Calculations on Tl2UO2F4 in C2/m with r²SCAN+rVV10 yield a mean Bader basin volume V_Bader of Tl of 26.7 Å³, a mean Bader basin volume V_Bader of U of 14.5 Å³, a mean Bader basin volume V_Bader of O of 15.2 Å³ and a mean Bader basin volume V_Bader of F of 14.3 Å³.

Calculations on C17H10AgF5N4O2 in P-1 with r²SCAN+rVV10 yield a mean Bader basin volume V_Bader of Ag of 20.9 Å³, a mean Bader basin volume V_Bader of C of 9.0 Å³, a mean Bader basin volume V_Bader of O of 16.8 Å³, a mean Bader basin volume V_Bader of N of 12.7 Å³, a mean Bader basin volume V_Bader of H of 5.7 Å³ and a mean Bader basin volume V_Bader of F of 15.2 Å³.